DFT results

[DFT (r2SCAN)] O vacancy with an extra NH near the interface between amorphous InGaZnO₄ and its amorphous SiO₂ overlayer (structural model 2), 0.4 Å into the a-SiO₂ from interface 1 (remark: one site in one model; includes a wider rearrangement of the stack; not checked against measurements): passivation energy E_pass with N₂ and H₂ molecules as atom reservoirs, negative for exothermic, at mid-gap EF of amorphous InGaZnO₄ = -1.54 eV, ΔE_rxn for passivation from NH₃ releasing H₂ (exothermic negative), at mid-gap EF of amorphous InGaZnO₄ = -0.55 eV